We ran AM05 on AlPtCa [P4/nmm] and found that its electronic DOS in a window of about ±0.2 eV centered on the Fermi energy is 0.516 states/eV per atom.